crystal  case  functional  remark  result
transition state in the aqueous cleavage of the Ga-O bond of Ga(OH)F(H2O)-OGa(OH)2(H2O) (a cluster model of Ga2O3) by acid hydrolysis with H3O⁺  3 further explicit waters, etchant at 1 mol/L, hydrolysis; at this point: Ga-O breaks  B3LYP-D4/C-PCM  -  Ga-O bond distance (bond to the leaving group) 2.814 Å; abs(ν_imag) 59 1/cm
first TS of the aqueous GaF2(H2O)-OGa(OH)2(H2O) + HCl reaction (Ga-O bond breaking, cluster model of Ga2O3)  3 further explicit waters, etchant at 1 mol/L, its parts already together, a path on which the metal first binds the new group; at this point: Ga-Cl forms  B3LYP-D4/C-PCM  -  Ga-O bond distance (bond to the leaving group) 1.912 Å; abs(ν_imag) 71 1/cm; Ga-Cl distance (forming bond) 2.909 Å; angle θ between the incipient bond and the bond to the leaving group (LG) 75 degrees
gaseous Ga(acac)⁻  doublet, anion of: (acetylacetonato)gallium  ωB97X-D3(BJ)  -  distance from central Ga to ligand O 1.934 Å; O-Ga-O bond angle 95 degrees
first transition state in the aqueous cleavage of the Ga-O bond of Ga(OH)2(H2O)-OZn(OH)(H2O)2 (a cluster model of an oxide of In, Ga, Zn or Sn, such as IGZO or ITO) by F⁻  3 further explicit waters, etchant at 1 mol/L, a path on which the metal first binds the new group; at this point: Ga-F forms  B3LYP-D4/C-PCM  -  Ga-O bond distance (bond to the leaving group) 1.896 Å; abs(ν_imag) 76 1/cm; Ga-F distance (forming bond) 2.610 Å; angle θ between the incipient bond and the bond to the leaving group (LG) 83 degrees
gaseous [Ga(OH)]2  -  PBE0-D3(BJ)  -  d(Ga-O), centre to ligand 2.016 Å; IAO atomic charge at the Ga center 0.41 e; central-atom Ga charge from Bader charge analysis 0.72 e; internuclear distance between the central atoms 3.232 Å
second intermediate in the aqueous cleavage of the Ga-O bond of Ga(OH)2(H2O)-OGa(OH)2(H2O) (a cluster model of Ga2O3) by NH2OH (by its O)  3 further explicit waters, etchant at 1 mol/L, a path on which the metal first binds the new group; at this point: with the bond whole and a new group other than water on the metal  B3LYP-D4/C-PCM  -  Ga-O bond distance (bond to the leaving group) 1.889 Å
third transition state in the aqueous cleavage of the Ga-O bond of Ga(OH)2(H2O)-OGa(OH)2(H2O) (a cluster model of Ga2O3) by oxalic acid  3 further explicit waters, etchant at 1 mol/L, a path on which the metal first binds the new group; at this point: Ga-O breaks and H transfer  B3LYP-D4/C-PCM  -  Ga-O bond distance (bond to the leaving group) 3.045 Å; abs(ν_imag) 70 1/cm
the second transition state in the aqueous cleavage of the Ga-O bond of Ga(OH)F(H2O)-OGa(OH)2(H2O) (a cluster model of Ga2O3) by F⁻  3 further explicit waters, etchant at 1 mol/L, a path on which the metal first binds the new group; at this point: Ga-O breaks  B3LYP-D4/C-PCM  -  Ga-O bond distance (bond to the leaving group) 2.748 Å; abs(ν_imag) 49 1/cm
first intermediate in the aqueous cleavage of the Ga-O bond of [Ga(OH)3-OSi(OH)3]⁻ (a cluster model of a silicate of Ga) by HF2⁻  3 further explicit waters, etchant at 1 mol/L, a path on which the metal first binds the new group; at this point: with the bond whole and a new group other than water on the metal  B3LYP-D4/C-PCM  continuum solvation is poor at so high a charge  Ga-O bond distance (bond to the leaving group) 1.841 Å; interatomic distance between Ga and F in the new bond 1.854 Å; ∠(new ligand–central atom–leaving group) 102 degrees
gaseous Ga(OEt)3  name: triethoxogallium  ωB97X-D3(BJ)  -  distance from central Ga to ligand O 1.774 Å; O-Ga-O bond angle 120 degrees
third transition state in the aqueous cleavage of the Ga-O bond of Ga(OH)2(H2O)-OZn(OH)(H2O)2 (a cluster model of an oxide of In, Ga, Zn or Sn, such as IGZO or ITO) by oxalic acid  3 further explicit waters, etchant at 1 mol/L, a path on which the metal first binds the new group; at this point: H transfer  B3LYP-D4/C-PCM  -  Ga-O bond distance (bond to the leaving group) 2.087 Å; abs(ν_imag) 286 1/cm
first saddle point along the reaction coordinate for Ga–O cleavage by HF2⁻ in water (Ga2O3 modeled as a GaF2(H2O)-OGa(OH)2(H2O) cluster)  3 further explicit waters, etchant at 1 mol/L, a path on which the metal first binds the new group; at this point: Ga-F forms and H transfer  B3LYP-D4/C-PCM  -  Ga-O bond distance (bond to the leaving group) 1.894 Å; abs(ν_imag) 92 1/cm; Ga-F distance (forming bond) 2.629 Å; angle θ between the incipient bond and the bond to the leaving group (LG) 78 degrees